Calculated properties

Q: What does r²SCAN give for a (010) slab of monoclinic In$_{2}$B$_{2}$As$_{3}$Sb in Cm (7.4 Å thick)?
A: The specific surface energy is 0.33 J/m^2.